Q: What does LDA give for LaY2B6 (space group R-3m) (+2% biaxial strain in the (0001) plane)?
A: The density of states within about 0.2 eV of the Fermi level is 0.418 states/eV per atom.

Q: What does AM05 give for ordered In0.75Ga0.25P (space group R-3m) (at 3 GPa) (remark: doubtful)?
A: The density of states within about 0.2 eV of the Fermi level is 0.472 states/eV per atom.

Q: What does LDA give for Ca2In6SiGe (space group Amm2)?
A: The density of states within about 0.2 eV of the Fermi level is 0.338 states/eV per atom.

Task: estimate the r²SCAN+SOC result for WAl2 (space group P6422).
Answer: density of states within about 0.2 eV of the Fermi level 0.628 states/eV per atom

Q: What does PBEsol give for Ag2ZnSi2 (space group C2/m)?
A: The density of states within about 0.2 eV of the Fermi level is 0.320 states/eV per atom.

Task: estimate the r²SCAN+rVV10 result for Sc4RhCo2Hg (space group R-3m).
Answer: density of states within about 0.2 eV of the Fermi level 0.659 states/eV per atom, spin polarisation near the Fermi level -10.15 % and largest spin moment on one atom 1.618 μB

Q: What does r²SCAN+rVV10 give for Ba2Ni2Sn (space group C2/c)?
A: The density of states within about 0.2 eV of the Fermi level is 0.774 states/eV per atom.

Q: What does LDA give for tantalum diselenide (space group R3m) (at 6 GPa)?
A: The density of states within about 0.2 eV of the Fermi level is 0.746 states/eV per atom and the mean Fermi velocity is 3.053 10⁵ m/s.

Q: What does TPSS give for Ta2Se (space group P4/nmm)?
A: The density of states within about 0.2 eV of the Fermi level is 0.655 states/eV per atom.

Q: What does PBEsol give for MnFe2Co4Pt2 (space group P3m1) (+2% biaxial strain in the (0001) plane, other dimensions held)?
A: The density of states within about 0.2 eV of the Fermi level is 1.136 states/eV per atom, the spin polarisation near the Fermi level is -40.93 %, the largest spin moment on one atom is 2.810 μB, the energy relative to the unstrained cell is 10.64 meV/atom and the mean in-plane stress, positive in tension is 7.556 GPa.

Task: estimate the LDA result for LiRuNiGa (space group F-43m).
Answer: density of states within about 0.2 eV of the Fermi level 0.820 states/eV per atom, mean Fermi velocity 3.769 10⁵ m/s, shear modulus (Hill average) 68.95 GPa, Young's modulus (Hill average) 182.8 GPa, elastic constant C11 230.9 GPa and elastic constant C12 146.6 GPa

Q: What does SOGGA11 give for Ca3Ga4Al2 (space group C2/m)?
A: The density of states within about 0.2 eV of the Fermi level is 0.382 states/eV per atom.

Q: What does r²SCAN+rVV10 give for SrIr2Si2 (space group I4/mmm) (+1.5% uniaxial strain along [100])?
A: The density of states within about 0.2 eV of the Fermi level is 0.244 states/eV per atom.

Q: What does PBEsol give for MgMoN2 (space group R-3m) (on the lattice of MgTiN2)?
A: The density of states within about 0.2 eV of the Fermi level is 0.331 states/eV per atom, the mean Fermi velocity is 3.927 10⁵ m/s, the shear modulus (Hill average) is 154.8 GPa, the Young's modulus (Hill average) is 384.9 GPa, the elastic constant C11 is 458.9 GPa and the elastic constant C12 is 108.9 GPa.

Task: estimate the r2SCAN result for HfZr2C2 (space group Immm).
Answer: density of states within about 0.2 eV of the Fermi level 0.420 states/eV per atom, shear modulus (Hill average) 114.2 GPa, Young's modulus (Hill average) 280.3 GPa, Poisson's ratio (Hill average) 0.227, longitudinal speed of sound in a polycrystal 6.250 km/s and transverse speed of sound in a polycrystal 3.713 km/s

Q: What does PBEsol give for Sr2Pt4SnGeSi2 (space group P-4m2) (at 8 GPa)?
A: The density of states within about 0.2 eV of the Fermi level is 0.408 states/eV per atom.

Q: What does MS-PBEl give for HfCu4Zn (space group F-43m) (-1.5% uniaxial strain along [110], other dimensions held)?
A: The density of states within about 0.2 eV of the Fermi level is 0.181 states/eV per atom.

Task: estimate the HSE06 result for Ta2W2Cu (space group I4/mmm).
Answer: density of states within about 0.2 eV of the Fermi level 0.502 states/eV per atom, shear modulus (Hill average) 79.02 GPa, Young's modulus (Hill average) 213.6 GPa, elastic constant C11 334.3 GPa, elastic constant C12 232.9 GPa and elastic constant C13 188.7 GPa

Task: estimate the PBEsol result for TlCuO2 (space group P63/mmc) (+3% biaxial strain in the (0001) plane, other dimensions held) (remark: doubtful: the average over energy may be far from the value at the Fermi level itself, and can even change the other way).
Answer: density of states within about 0.2 eV of the Fermi level 0.751 states/eV per atom

Task: estimate the HSE06 result for BaAgCuAs2 (space group P4/nmm).
Answer: density of states within about 0.2 eV of the Fermi level 0.345 states/eV per atom

Q: What does TM give for PdCoNiAuIn6 (space group Pm) (+3% biaxial strain in the (001) plane)?
A: The density of states within about 0.2 eV of the Fermi level is 0.360 states/eV per atom.

Q: What does HSE06 give for BaMgAg2Au3 (space group C2)?
A: The density of states within about 0.2 eV of the Fermi level is 0.304 states/eV per atom.

Q: What does HSE06+D3(BJ) give for Hf2TaSe4Te2 (space group C2/m) (+2.25% shear strain between [010] and [001])?
A: The density of states within about 0.2 eV of the Fermi level is 0.223 states/eV per atom.

Task: estimate the LAK result for WGeO4 (space group P4/mmm).
Answer: density of states within about 0.2 eV of the Fermi level 0.583 states/eV per atom